{"formula": "ordered Cs2Na0.5Li0.5CoF6", "sg": "R3m", "xc": "PBEsol", "remark": "doubtful: the cell and its end members may not have kept one structure", "energy of mixing from Cs2NaCoF6 and Cs2LiCoF6 in the R-3m structure [meV/atom]": 0.525}